Simulation summary

We ran PBEsol on yttrium disilicide (space group Fddd) and found that its a-axis length is 5.528 Å, its b lattice parameter is 5.535 Å, its c lattice constant is 14.68 Å, its crystal density is 4.291 g/cm3, its ⟨d$_{NN}$⟩ is 2.561 Å and its average distance between Si and its 3 nearest neighbours is 2.355 Å. Experiment gives YSi2 (phase not stated) a density of 4.35 g/cm³ (pycnometry).
When Sr$_{2}$Pt$_{3}$PdSi$_{4}$ (space group P$\bar{4}$m2) is calculated with SOGGA, the D(E) averaged from about 0.4 eV below to about 0.4 eV above E$_{F}$ is 0.470 states/eV per atom.
When the point defect Al$_{Cu}$ in CuPbF$_{6}$ (space group P$\bar{1}$) (1 out of 4) is calculated with r2SCAN+rVV10, the calculated max. energy gap near E$_{F}$ is 0.347 eV and the calculated highest occupied to lowest unoccupied eigenvalue gap is 0.182 eV.
We ran r2SCAN on copper aluminum selenide (space group P4$_{2}$/m) and found that its calculated max. energy gap near E$_{F}$ is 2.743 eV and its calculated highest occupied to lowest unoccupied eigenvalue gap is 2.743 eV. Experiment gives CuAlSe2 (chalcopyrite, I-42d) a band gap of 2.65 eV (110 K).
We ran LDA on a two-dimensional (2D) nanosheet of manganese disulphide (space group P6$_{3}$mc) (number of layers: 4) and found that its work function is 6.0 eV.
When HfTiMoCu (space group P4mm) is calculated with HSE06, the D(E) averaged from about 0.2 eV below to about 0.2 eV above E$_{F}$ is 0.723 states/eV per atom and the mean Fermi speed is 4.436 10⁵ m/s.
We ran PBEsol on Fe$_{5}$Co$_{3}$Pt$_{2}$ (space group P4/mmm) and found that its a-axis length is 2.734 Å, its c lattice constant is 16.04 Å, its crystal density is 11.72 g/cm3, its ⟨d$_{NN}$⟩ is 2.487 Å and its minimum distance between any two atoms is 2.393 Å.
When Ba6Mg5Ag (space group Cmmm) is calculated with PBEsol (remark: without LO-TO splitting), the highest Γ-point phonon frequency is 164 cm⁻¹.